First-principles data

amorphous oxide of In and Ga in the atomic ratio 1:2, O atom (bonded to 1 In and 2 Ga; 2.69 Å from the defect) at interstitial H (charge -1; as H on metal; nearest metals In at 1.8 Å, Ga at 1.9 Å, Ga at 2.6 Å, In at 2.7 Å and Ga at 3.2 Å) by LAK on r²SCAN geometries (remark: such values missed their lab check; a learned potential made the glass; usually not the lowest form at this charge) → NQCC C_Q for ¹⁷O 4.94 MHz
amorphous oxide of In and Zn in the atomic ratio 2:1, O atom (bonded to 3 In and 1 Zn at 2.01 to 2.25 Å), defect-free quenched configuration #7 by DFT (r2SCAN) (remark: such values missed their lab check; a learned potential made the glass) → NQCC C_Q for ¹⁷O 2.55 MHz, EFG tensor asymmetry 0.29
amorphous oxide of Ga and Zn in the atomic ratio 1:1, O atom (bonded to 2 Ga and 1 Zn; 3.28 Å from the defect) at an O vacancy holding one H (charge -1; as H on metal; the missing O was bonded to 2 Ga and 2 Zn; nearest metals Ga at 1.7 Å, Zn at 2.1 Å, Ga at 2.3 Å, Zn at 2.4 Å and Zn at 2.8 Å) by DFT (r2SCAN) (remark: such values missed their lab check; a learned potential made the glass; it may ionize in a larger cell; metals trap two of the electrons) → NQCC C_Q for ¹⁷O 4.51 MHz, EFG tensor asymmetry 0.19
amorphous Ga-Zn oxide (Ga:Zn = 5:1), O atom (bonded to 2 Ga and 1 Zn; 3.34 Å from the defect) at an O vacancy (charge +2; the missing O was bonded to 3 Ga; nearest metals Ga at 1.7 Å, Ga at 2.4 Å, Ga at 2.7 Å, Ga at 2.9 Å and Ga at 3.2 Å) by DFT (r2SCAN) (remark: such values missed their lab check; a learned potential made the glass) → NQCC C_Q for ¹⁷O 4.68 MHz, EFG tensor asymmetry 0.65
InGaZnO4 in the amorphous phase, O atom (bonded to 2 In, 1 Ga and 1 Zn; 2.93 Å from the defect) at an O vacancy (charge +2; the missing O was bonded to 3 In; nearest metals In at 2.1 Å, In at 2.2 Å, In at 2.4 Å, Ga at 3.2 Å and In at 3.3 Å) by DFT (r2SCAN) (remark: such values missed their lab check; a learned potential made the glass) → NQCC C_Q for ¹⁷O 3.02 MHz, EFG tensor asymmetry 0.79
amorphous oxide of Ga and Zn in the atomic ratio 1:2, O atom (bonded to 1 Ga and 3 Zn at 1.91 to 2.04 Å), defect-free quenched configuration #5 by DFT (r2SCAN) (remark: such values missed their lab check; a learned potential made the glass) → NQCC C_Q for ¹⁷O -1.84 MHz, EFG tensor asymmetry 0.81
In2O3 in the amorphous phase, O atom (bonded to 4 In; 3.01 Å from the defect) (the lower in coupling of 2 such) at an O vacancy holding one H (charge +1; as H on metal; the missing O was bonded to 4 In; nearest metals In at 2.3 Å, In at 2.4 Å, In at 2.5 Å, In at 2.5 Å and In at 3.0 Å) by DFT (r2SCAN) (remark: such values missed their lab check; a learned potential made the glass; the sign means little, as η is near 1) → NQCC C_Q for ¹⁷O -0.60 MHz, EFG tensor asymmetry 0.93
amorphous In-Ga-Zn oxide (In:Ga:Zn = 5:1:3), O atom (bonded to 3 In and 1 Zn; 3.20 Å from the defect) at interstitial H (charge -1; as H on metal; nearest metals In at 2.0 Å, In at 2.0 Å, Zn at 2.6 Å, Zn at 3.0 Å and Ga at 3.2 Å) by HSE06 on r²SCAN geometries (remark: such values missed their lab check; a learned potential made the glass; usually not the lowest form at this charge) → NQCC C_Q for ¹⁷O -1.50 MHz
amorphous In-Ga-Zn-O (In:Ga:Zn = 2:1:3), O atom (bonded to 1 In and 3 Zn; 2.76 Å from the defect) at an O vacancy holding one H (charge +1; as H on metal; the missing O was bonded to 3 In and 1 Zn; nearest metals In at 2.0 Å, In at 2.1 Å, Zn at 2.5 Å, In at 2.6 Å and Zn at 3.2 Å) by LAK on r²SCAN geometries (remark: such values missed their lab check; a learned potential made the glass) → NQCC C_Q for ¹⁷O -1.05 MHz
amorphous In-Ga-Zn oxide (In:Ga:Zn = 1:1:4), O atom (bonded to 1 In, 1 Ga and 2 Zn; 3.78 Å from the defect) at interstitial H (charge +1; as a hydroxyl; nearest metals Zn at 2.3 Å, Ga at 2.4 Å, Zn at 2.5 Å, Ga at 2.6 Å and Zn at 3.1 Å) by HSE06 on r²SCAN geometries (remark: such values missed their lab check; a learned potential made the glass; includes a lasting rearrangement of the glass) → NQCC C_Q for ¹⁷O 3.68 MHz
amorphous oxide of In and Ga in the atomic ratio 1:5, O atom (bonded to 2 In and 2 Ga; to 1 In and 2 Ga without the defect; 2.43 Å from the defect) at interstitial H (charge -1; as H on metal; nearest metals Ga at 1.6 Å, Ga at 2.3 Å, Ga at 2.4 Å, Ga at 2.8 Å and Ga at 3.0 Å) by DFT (r2SCAN) (remark: such values missed their lab check; a learned potential made the glass; usually not the lowest form at this charge; the sign means little, as η is near 1) → NQCC C_Q for ¹⁷O -2.00 MHz, EFG tensor asymmetry 0.92
amorphous In-Ga-Zn-O (In:Ga:Zn = 1:3:2), O atom (neighbours Ga at 1.85 Å (which has 4 O), Ga at 1.88 Å (4 O), Zn at 1.96 Å (4 O); 3.54 Å from the defect) at an O vacancy (charge 0; the missing O was bonded to 1 Ga and 3 Zn; nearest metals Zn at 1.2 Å, Ga at 1.4 Å, Zn at 3.0 Å, Zn at 3.2 Å and Ga at 3.2 Å) by HSE06 on r²SCAN geometries (remark: such values missed their lab check; a learned potential made the glass; includes a lasting rearrangement of the glass) → NQCC C_Q for ¹⁷O 5.10 MHz, EFG tensor asymmetry 0.24
amorphous oxide of In and Zn in the atomic ratio 1:2, O atom (bonded to 2 In and 2 Zn; 3.42 Å from the defect) at an O vacancy holding two H (charge 0; as two H on metals; the missing O was bonded to 2 In and 1 Zn; nearest metals Zn at 1.8 Å, In at 1.9 Å, In at 2.4 Å, In at 3.1 Å and Zn at 3.6 Å) by HSE06 on r²SCAN geometries (remark: such values missed their lab check; a learned potential made the glass) → NQCC C_Q for ¹⁷O 1.61 MHz
amorphous In-Ga-Zn-O (In:Ga:Zn = 3:2:1), O atom (bonded to 3 In and 1 Ga; 3.38 Å from the defect) at interstitial H (charge -1; as H on metal; nearest metals Ga at 1.6 Å, Ga at 2.9 Å, In at 3.0 Å, Zn at 3.5 Å and Ga at 3.5 Å) by LAK on r²SCAN geometries (remark: such values missed their lab check; a learned potential made the glass; usually not the lowest form at this charge) → NQCC C_Q for ¹⁷O 3.52 MHz
amorphous In-Ga-Zn-O (In:Ga:Zn = 2:3:1), O atom (bonded to 1 In and 2 Ga; 3.55 Å from the defect) at interstitial H (charge +1; as a hydroxyl; nearest metals Ga at 2.4 Å, Ga at 2.5 Å, Ga at 3.2 Å, Ga at 3.2 Å and In at 3.5 Å) by DFT (r2SCAN) (remark: such values missed their lab check; a learned potential made the glass; includes a lasting rearrangement of the glass) → NQCC C_Q for ¹⁷O 5.30 MHz, EFG tensor asymmetry 0.28
amorphous oxide of In and Ga in the atomic ratio 1:1, O atom (bonded to 3 Ga; 3.94 Å from the defect) at an O vacancy (charge +2; the missing O was bonded to 1 In and 2 Ga; nearest metals Ga at 2.1 Å, In at 2.3 Å, Ga at 2.4 Å, Ga at 3.0 Å and In at 3.5 Å) by DFT (r2SCAN) (remark: such values missed their lab check; a learned potential made the glass) → NQCC C_Q for ¹⁷O 4.50 MHz, EFG tensor asymmetry 0.34
amorphous oxide of In and Ga in the atomic ratio 2:1, O atom (bonded to 2 In and 1 Ga; 2.79 Å from the defect) at an O vacancy (charge 0; the missing O was bonded to 4 In; nearest metals In at 1.7 Å, In at 1.9 Å, In at 2.3 Å, In at 2.4 Å and Ga at 3.5 Å) by DFT (r2SCAN) (remark: such values missed their lab check; a learned potential made the glass; it may ionize in a larger cell) → NQCC C_Q for ¹⁷O 3.41 MHz, EFG tensor asymmetry 0.34
amorphous In-Ga-Zn-O (In:Ga:Zn = 10:1:1), O atom (bonded to 3 In and 1 Zn at 1.99 to 2.49 Å), defect-free quenched configuration #7 by HSE06 on r²SCAN geometries (remark: such values missed their lab check; a learned potential made the glass) → NQCC C_Q for ¹⁷O 3.97 MHz
amorphous oxide of Ga and Zn in the atomic ratio 1:5, O atom (bonded to 4 Zn at 1.80 to 2.25 Å), defect-free quenched configuration #3 by HSE06 on r²SCAN geometries (remark: such values missed their lab check; a learned potential made the glass; the sign means little, as η is near 1) → NQCC C_Q for ¹⁷O 2.63 MHz
amorphous In-Ga-Zn oxide (In:Ga:Zn = 5:1:6), O atom (bonded to 2 In and 1 Zn; 2.72 Å from the defect) at an O vacancy holding one H (charge +1; as H on metal; the missing O was bonded to 2 In and 2 Zn; nearest metals Zn at 1.7 Å, In at 2.0 Å, In at 2.6 Å, Zn at 2.8 Å and Zn at 3.0 Å) by LAK on r²SCAN geometries (remark: such values missed their lab check; a learned potential made the glass) → NQCC C_Q for ¹⁷O 4.08 MHz
amorphous oxide of Ga and Zn in the atomic ratio 2:1, O atom (bonded to 3 Ga and 1 Zn; 3.51 Å from the defect) at an O vacancy holding two H (charge 0; as two H on metals; the missing O was bonded to 2 Ga and 1 Zn; nearest metals Ga at 1.7 Å, Zn at 1.8 Å, Ga at 2.1 Å, Ga at 3.0 Å and Ga at 3.3 Å) by HSE06 on r²SCAN geometries (remark: such values missed their lab check; a learned potential made the glass) → NQCC C_Q for ¹⁷O 2.69 MHz
amorphous In-Ga-Zn-O (In:Ga:Zn = 1:4:1), O atom (bonded to 1 In, 1 Ga and 1 Zn at 1.84 to 2.08 Å), defect-free quenched configuration #3 by DFT (r2SCAN) (remark: such values missed their lab check; a learned potential made the glass) → NQCC C_Q for ¹⁷O 4.62 MHz, EFG tensor asymmetry 0.80
amorphous In-Ga-Zn-O (In:Ga:Zn = 2:1:2), O atom (bonded to 1 In, 1 Ga and 1 Zn; to 2 In, 1 Ga and 1 Zn without the defect; 2.43 Å from the defect) at an O vacancy (charge 0; the missing O was bonded to 2 In and 1 Zn; nearest metals In at 1.9 Å, Zn at 2.3 Å, Zn at 2.6 Å, In at 2.7 Å and Zn at 3.2 Å) by LAK on r²SCAN geometries (remark: such values missed their lab check; a learned potential made the glass; it may ionize in a larger cell) → NQCC C_Q for ¹⁷O 3.84 MHz
amorphous In-Ga-Zn oxide (In:Ga:Zn = 4:1:1), O atom (bonded to 1 In, 1 Ga and 2 Zn; 2.85 Å from the defect) at an O vacancy (charge 0; the missing O was bonded to 3 In and 1 Zn; nearest metals In at 1.9 Å, In at 2.2 Å, Zn at 2.5 Å, In at 2.6 Å and Ga at 3.2 Å) by DFT (r2SCAN) (remark: such values missed their lab check; a learned potential made the glass) → NQCC C_Q for ¹⁷O 4.01 MHz, EFG tensor asymmetry 0.50
Ga2O3 in the amorphous phase, O atom (bonded to 3 Ga; 3.24 Å from the defect) at interstitial H (charge -1; as H on metal; nearest metals Ga at 1.6 Å, Ga at 2.5 Å, Ga at 3.0 Å, Ga at 3.2 Å and Ga at 3.3 Å) by HSE06 on r²SCAN geometries (remark: such values missed their lab check; a learned potential made the glass; usually not the lowest form at this charge; includes a lasting rearrangement of the glass) → NQCC C_Q for ¹⁷O 5.57 MHz
amorphous In-Ga-Zn-O (In:Ga:Zn = 3:1:1), O atom (bonded to 4 In; 3.30 Å from the defect) at an O vacancy holding one H (charge -1; as H on metal; the missing O was bonded to 2 In and 1 Ga; nearest metals In at 2.0 Å, Ga at 2.2 Å, In at 2.3 Å, In at 3.4 Å and Ga at 3.6 Å) by DFT (r2SCAN) (remark: such values missed their lab check; a learned potential made the glass; metals trap two of the electrons, and in HSE06 such forms are almost never as stable as charge +1) → NQCC C_Q for ¹⁷O -2.07 MHz, EFG tensor asymmetry 0.44
amorphous oxide of In and Zn in the atomic ratio 5:1, O atom (bonded to 4 In; 3.57 Å from the defect) at an O vacancy (charge 0; the missing O was bonded to 3 In and 1 Zn; nearest metals In at 2.1 Å, Zn at 2.1 Å, In at 2.1 Å, In at 2.4 Å and In at 3.8 Å) by DFT (r2SCAN) (remark: such values missed their lab check; a learned potential made the glass; it may ionize in a larger cell; the sign means little, as η is near 1) → NQCC C_Q for ¹⁷O -1.11 MHz, EFG tensor asymmetry 0.91
amorphous oxide of In and Ga in the atomic ratio 3:1, O atom (bonded to 4 In; 3.57 Å from the defect) at interstitial H (charge -1; as H on metal; nearest metals In at 1.8 Å, Ga at 2.1 Å, In at 2.7 Å, In at 2.9 Å and In at 3.3 Å) by LAK on r²SCAN geometries (remark: such values missed their lab check; a learned potential made the glass; usually not the lowest form at this charge; the sign means little, as η is near 1) → NQCC C_Q for ¹⁷O 2.28 MHz
amorphous In-Zn oxide (In:Zn = 1:5), O atom (bonded to 4 Zn; 2.54 Å from the defect) at an O vacancy (charge +2; the missing O was bonded to 2 In and 2 Zn; nearest metals Zn at 2.0 Å, In at 2.4 Å, Zn at 2.6 Å, In at 2.9 Å and Zn at 3.3 Å) by LAK on r²SCAN geometries (remark: such values missed their lab check; a learned potential made the glass) → NQCC C_Q for ¹⁷O 2.12 MHz
amorphous In-Ga-Zn-O (In:Ga:Zn = 1:1:2), O atom (of a hydroxyl; neighbours Ga at 1.87 Å (which has 4 O), In at 2.16 Å (5 O); H at 1.006 Å; 1.01 Å from the defect) at interstitial H (charge +1; as a hydroxyl; nearest metals Ga at 2.5 Å, Zn at 2.6 Å, Ga at 2.7 Å, In at 2.7 Å and In at 2.8 Å) by HSE06 on r²SCAN geometries (remark: such values missed their lab check; a learned potential made the glass; includes a lasting rearrangement of the glass) → NQCC C_Q for ¹⁷O 5.84 MHz, EFG tensor asymmetry 0.38
amorphous In-Ga-Zn-O (In:Ga:Zn = 1:3:6), O atom (bonded to 1 In and 2 Zn at 1.84 to 2.13 Å), defect-free quenched configuration #8 by HSE06 on r²SCAN geometries (remark: such values missed their lab check; a learned potential made the glass) → NQCC C_Q for ¹⁷O 5.91 MHz